Simulation summary

HfMnCa2O6 in P21/c, monoclinic by r2SCAN+U shifted to the HSE06 gap → threshold energy for direct absorption of 1 per micrometer 3.74 eV, calculated onset energy in excess of the band gap Eg 0.02 eV, threshold energy for direct absorption of 10 per micrometer 3.86 eV, absorption coefficient at 589 nm from direct transitions 0.00 per μm, η_max of an ideal 0.5 μm thick solar cell (direct transitions only) 0.4 %
AcMg2TaN4 in Pmn21 by r2SCAN shifted to the HSE06 gap → threshold energy for direct absorption of 1 per micrometer 4.13 eV, calculated onset energy in excess of the band gap Eg 1.16 eV, threshold energy for direct absorption of 10 per micrometer 4.47 eV, absorption coefficient at 589 nm from direct transitions 0.00 per μm, η_max of an ideal 0.5 μm thick solar cell (direct transitions only) 0.3 %
Bi3ScTi3O12 in Pc by r2SCAN shifted to the HSE06 gap → threshold energy for direct absorption of 1 per micrometer 4.19 eV, calculated onset energy in excess of the band gap Eg 0.37 eV, threshold energy for direct absorption of 10 per micrometer 4.48 eV, absorption coefficient at 589 nm from direct transitions 0.00 per μm, η_max of an ideal 0.5 μm thick solar cell (direct transitions only) 0.0 %
In3TlCs2F12 in R-3m, rhombohedral by r2SCAN shifted to the HSE06 gap → threshold energy for direct absorption of 1 per micrometer 5.31 eV, calculated onset energy in excess of the band gap Eg 0.07 eV, threshold energy for direct absorption of 10 per micrometer 5.58 eV, absorption coefficient at 589 nm from direct transitions 0.00 per μm, η_max of an ideal 0.5 μm thick solar cell (direct transitions only) 0.0 %
Pr5O10Te2Br3 in C2/m, monoclinic by r2SCAN shifted to the HSE06 gap (remark: 4f levels left out) → threshold energy for direct absorption of 1 per micrometer 4.72 eV, calculated onset energy in excess of the band gap Eg 0.01 eV, threshold energy for direct absorption of 10 per micrometer 4.82 eV, absorption coefficient at 589 nm from direct transitions 0.00 per μm, η_max of an ideal 0.5 μm thick solar cell (direct transitions only) 0.0 %
C13H16N2O2 in Cc by r2SCAN+rVV10 shifted to the HSE06 gap → threshold energy for direct absorption of 1 per micrometer 4.02 eV, calculated onset energy in excess of the band gap Eg 0.00 eV, threshold energy for direct absorption of 10 per micrometer 4.08 eV, absorption coefficient at 589 nm from direct transitions 0.00 per μm, η_max of an ideal 0.5 μm thick solar cell (direct transitions only) 0.0 %
NaCaSmBr6 in P-31c by r2SCAN+rVV10 shifted to the HSE06 gap (remark: 4f levels left out) → threshold energy for direct absorption of 1 per micrometer 5.39 eV, calculated onset energy in excess of the band gap Eg 0.26 eV, threshold energy for direct absorption of 10 per micrometer 5.54 eV, absorption coefficient at 589 nm from direct transitions 0.00 per μm, η_max of an ideal 0.5 μm thick solar cell (direct transitions only) 0.0 %
Ni5CoBr12 in C2/m by r2SCAN+U+rVV10 shifted to the HSE06 gap → threshold energy for direct absorption of 1 per micrometer 3.74 eV, calculated onset energy in excess of the band gap Eg 0.36 eV, threshold energy for direct absorption of 10 per micrometer 3.89 eV, absorption coefficient at 589 nm from direct transitions 0.00 per μm, η_max of an ideal 0.5 μm thick solar cell (direct transitions only) 0.7 %
FrNiAlF6 in Imma by r2SCAN+U shifted to the HSE06 gap → threshold energy for direct absorption of 1 per micrometer 6.78 eV, calculated onset energy in excess of the band gap Eg 0.41 eV, threshold energy for direct absorption of 10 per micrometer 7.61 eV, absorption coefficient at 589 nm from direct transitions 0.00 per μm, η_max of an ideal 0.5 μm thick solar cell (direct transitions only) 0.0 %
BeLuKF6 in P21/m, monoclinic by r2SCAN shifted to the HSE06 gap → threshold energy for direct absorption of 1 per micrometer 10.27 eV, calculated onset energy in excess of the band gap Eg 0.46 eV, threshold energy for direct absorption of 10 per micrometer 10.96 eV, absorption coefficient at 589 nm from direct transitions 0.00 per μm, η_max of an ideal 0.5 μm thick solar cell (direct transitions only) 0.0 %
Na2ZnO4H4 in P21/c, monoclinic by r2SCAN shifted to the HSE06 gap → threshold energy for direct absorption of 1 per micrometer 5.25 eV, calculated onset energy in excess of the band gap Eg 0.04 eV, threshold energy for direct absorption of 10 per micrometer 5.95 eV, absorption coefficient at 589 nm from direct transitions 0.00 per μm, η_max of an ideal 0.5 μm thick solar cell (direct transitions only) 0.0 %
CdHfB2O6 in R-3, rhombohedral by r2SCAN shifted to the HSE06 gap → threshold energy for direct absorption of 1 per micrometer 6.37 eV, calculated onset energy in excess of the band gap Eg 0.66 eV, threshold energy for direct absorption of 10 per micrometer 6.77 eV, absorption coefficient at 589 nm from direct transitions 0.00 per μm, η_max of an ideal 0.5 μm thick solar cell (direct transitions only) 0.0 %
UY6O12 in R-3, rhombohedral by r2SCAN shifted to the HSE06 gap → threshold energy for direct absorption of 1 per micrometer 4.56 eV, calculated onset energy in excess of the band gap Eg 0.80 eV, threshold energy for direct absorption of 10 per micrometer 5.04 eV, absorption coefficient at 589 nm from direct transitions 0.00 per μm, η_max of an ideal 0.5 μm thick solar cell (direct transitions only) 0.1 %
lead feldspar (Al2PbSi2O8) in C2/c, monoclinic by r2SCAN shifted to the HSE06 gap → threshold energy for direct absorption of 1 per micrometer 6.16 eV, calculated onset energy in excess of the band gap Eg 0.21 eV, threshold energy for direct absorption of 10 per micrometer 6.37 eV, absorption coefficient at 589 nm from direct transitions 0.00 per μm, η_max of an ideal 0.5 μm thick solar cell (direct transitions only) 0.0 %
SrBa2PoO6 in R-3, rhombohedral by r2SCAN shifted to the HSE06 gap → threshold energy for direct absorption of 1 per micrometer 3.87 eV, calculated onset energy in excess of the band gap Eg 0.40 eV, threshold energy for direct absorption of 10 per micrometer 4.24 eV, absorption coefficient at 589 nm from direct transitions 0.00 per μm, η_max of an ideal 0.5 μm thick solar cell (direct transitions only) 0.2 %
C2H2N10Rb2 in P21/c, monoclinic by r2SCAN+rVV10 shifted to the HSE06 gap → threshold energy for direct absorption of 1 per micrometer 5.67 eV, calculated onset energy in excess of the band gap Eg 0.05 eV, threshold energy for direct absorption of 10 per micrometer 5.71 eV, absorption coefficient at 589 nm from direct transitions 0.00 per μm, η_max of an ideal 0.5 μm thick solar cell (direct transitions only) 0.0 %